Computed values

## Br6 K1 Pb1 V1 (P-31c, no. 163)
r2SCAN+U+rVV10 results
opposite-spin valence band edge below the VBM: 0.38 eV
absolute difference between majority- and minority-spin CBM energies: 1.31 eV

## Ba1 Cl8 Fe2 Rb1 (C2/m, no. 12)
r2SCAN+U+rVV10 results
Fe–Cl nearest-neighbor distance: 2.22 Å
Ba–Cl nearest-neighbor distance: 3.11 Å
Rb–Cl nearest-neighbor distance: 3.31 Å

## Ti5Fe4Pd (P4/mmm)
r2SCAN meta-GGA results
Ti–Fe nearest-neighbor distance: 2.54 Å
Ti–Pd nearest-neighbor distance: 2.76 Å

## Bi1 Br6 Cs1 Tl2 (R3, no. 146)
r2SCAN shifted to the HSE06 gap with spin–orbit coupling results
n(E ⊥ c) at 589 nm: 2.20
n_c(589 nm): 2.18

## Bi1 Gd3 I4 O4 (Amm2, no. 38)
r2SCAN+rVV10 results
formation enthalpy: -2.52 eV/atom

## Co2 Ge2 Tm1 (I4/mmm, no. 139)
r2SCAN meta-GGA results
average partial charge on thulium by Bader partitioning: 1.66 e
average partial charge on cobalt by Bader partitioning: -0.27 e
average partial charge on germanium by Bader partitioning: -0.56 e

## Ca1 La2 S4 Y1 (P2/m, no. 10)
r2SCAN meta-GGA results
modulus of elasticity in shear: 46.6 GPa
E: 117 GPa
ν: 0.26
crystal density: 4.69 g cm⁻³
bulk modulus of elasticity: 81.1 GPa
universal anisotropy index A^U: 1.4

## Pd4 Sr3 Zn2 (C2/m, no. 12)
r2SCAN meta-GGA results
formation enthalpy: -0.62 eV/atom